Calculations on C at the coincidence interface of Cu(001) with TiN(001) (one solute atom per 0.83 nm², matched at 13:9 surface cells, rotated by 33.7°, TiN strained by 1.5% and 1.5%) with RPBE (remark: not checked against measurements; an idealized interface, with no sites tried inside the TiN) yield an E_seg,min (from a bulk Cu interstitial site, negative if bound) of -1.12 eV. Calculations on O2 on S's site in free-standing monolayer 1T-HfS2 with dielectric-dependent range-separated hybrid r²SCAN yield a favoured charge state q for EF in the middle of the gap of 0.00 e, a most positive stable charge state of 2 e and a lowest thermodynamically stable charge state of -2 e. With transition-state theory on ωB97M-V//r²SCAN+rVV10 with a CCSD(T) cluster correction, we obtain for the reaction O-Sn(NMe2)3* + H2O + H2O → O-Sn(NMe2)2(OH)* + HNMe2 + H2O (co-reactant's ligand exchange; following O-H* + Sn(NMe2)4 → O-Sn(NMe2)3* + HNMe2; the grafted Sn is bonded to one O of the surface) on low-cristobalite SiO₂(101) with 4.9 single silanol groups per square nanometre (1.63 nm² supercell) (remark: r2SCAN+rVV10 missed its lab check on barriers; the products lie above the transition state) a log10 k (s⁻¹) for barrier crossing from the adsorbed state, 100 °C of 8.5, a log10 k (s⁻¹) for barrier crossing from the adsorbed state, 200 °C of 9.2, a log10 k (s⁻¹) for barrier crossing from the adsorbed state, 300 °C of 9.6 and a log10 k (s⁻¹) for barrier crossing from the adsorbed state, 400 °C of 9.9. Calculations on a Si dangling bond (backed by two Si and one Ge, a model of the Pb1 centre) near the interface of SiO₂ on Si₀.₇₅Ge₀.₂₅(001) with the in-plane lattice parameter of the Si₀.₇₅Ge₀.₂₅ fixed to that of Si (1.0 Å into the Si0.75Ge0.25 from interface 1, total charge 0, reaction: Si• + HCl → Si-Cl + H) with r2SCAN meta-GGA (remark: one path at one site in one model; a route with other bond changes is lower; not checked against measurements) yield an apparent activation energy relative to the separated neutral dangling bond and gas-phase HCl of 1.59 eV. Calculations on AlF on the (111) surface of iridium with optB88-vdW//rev-vdW-DF2 (remark: the same calculation in rev-vdW-DF2 missed its lab check) yield an Ead (negative = bound) of -3.34 eV and a formation energy E_f with respect to solid aluminum and gaseous HF and H₂ of -3.49 eV. Calculations on Cl on an interstitial site at the Shockley partial with a 90° angle between Burgers vector and dislocation line in cubic Si (space group Fd3̄m) (Burgers vector 1/6⟨112⟩, line along ⟨110⟩, glide plane (111), core structure: glide set, with the double-period reconstruction, one defect per 15.4 Å of line) with r2SCAN meta-GGA (remark: this method missed its lab check) yield a segregation energy to the dislocation for charge state +1, sign chosen so that positive means attraction of 1.77 eV. Calculations on an O atom (of a hydroxyl; neighbours Zn at 2.03 Å (which has 4 O), Zn at 2.05 Å (4 O), In at 2.15 Å (5 O); H at 0.969 Å; 0.97 Å from the defect) at an O vacancy holding two H (charge +2; as one H on metal and a hydroxyl; the missing O was bonded to 2 Ga and 1 Zn; nearest metals Ga at 1.8 Å, Zn at 2.0 Å, Ga at 2.7 Å, Zn at 3.1 Å and Zn at 3.6 Å) in low-density non-crystalline InGaZnO₄ (mass density 5.24 g/cm³) with LAK ΔSCF on r²SCAN geometries (remark: a learned potential made the glass; without the cell's charged background, about 0.2 eV higher per unit of positive charge) yield a ΔBE(O 1s) relative to the O mean in the defect-free film of 2.08 eV. With r²SCAN+rVV10, we obtain for (101̄0)-oriented wurtzite ZnO with 1.5 HBr/nm² adsorbed on a previously adsorbate-free surface (1.34 nm² supercell) (remark: from a provisional projection) an initial-state average ICOHP of the back bonds to Zn left unbroken, for surface O that gains 1 added H neighbours of -2.56 eV and a post-modification mean ICOHP of surviving back bonds to Zn at surface O bonded to 1 added H of -1.61 eV. With r²SCAN+rVV10, we obtain for the reaction Hf(NMe2)4 → Hf(NMe2)3* + NMe2* (Hf(NMe2)4 = tetrakis(dimethylamido)hafnium) at a full inhibitor layer of butanethiol (bound by BuSH + OH* → C4H9S* + H2O; 4.1 per nm²), less one molecule per cell, on amorphous MoO₃ with 4.1 × 10¹⁴ OH/cm² (model of Mo native oxide) (surface cell area 1.46 nm²) (remark: not checked against measurements; from a constrained structure, not a true saddle; one patch of a glass that a learned potential made) a transition-state energy referenced to the reactants at infinite separation of -0.75 eV, an activation energy from the adsorbed state of 0.23 eV and a change in transition-state energy on inhibition, inhibited minus uninhibited, most favourable site on each surface of 0.51 eV. Calculations on a C atom (in C14H17Ru; bonded to H, 2 C and Ru, and to Ru of the surface) of the adsorbed product of the step Ru(EtCp)2 → C14H17Ru* + H* (Ru(EtCp)2 dissociates at a C-H bond of an ethyl's CH3) on Ru(0001), with a quarter layer of O in hcp hollows (2×2) (coverage 0.99 per nm²) with PBEsol ΔSCF on r²SCAN+rVV10 geometries (remark: its lab check passed, but had no case like this; the product may have lower forms) yield a C 1s core-level binding energy relative to EF (calibrated against one experimental peak) of 284.54 eV. With one-shot HSE06 on r²SCAN+rVV10 orbitals and geometries, we obtain for a free-standing ZrO₂ slab (parent phase: polar orthorhombic Pca21, orientation: (111), cation layers: 3) (polar axis [001], adsorbed species: OH⁻ (positive face) and H⁺ (negative face), 1 each per 46 Å²) (remark: not checked against measurements; sensitive to the arrangement of H; the k-mesh can miss a band edge) a bulk-referenced electron affinity (positive polarization face) of 2.05 eV and a bulk-referenced electron affinity (negative polarization face) of 1.71 eV. Calculations on the cleavage of chain-like *C6 into 2 *CCC on the Al-terminated (110) facet of Al₃Ta (chain-C6: a chain of bare carbon atoms) with rev-vdW-DF2 yield a r‡(C–C), breaking bond of 1.93 Å, an absolute value of the transition-state imaginary frequency, frozen slab of 384 1/cm, a q_Bader(ads) at the TS of -5.37 e and a ΔE_ZPE‡ for the forward reaction of -0.04 eV.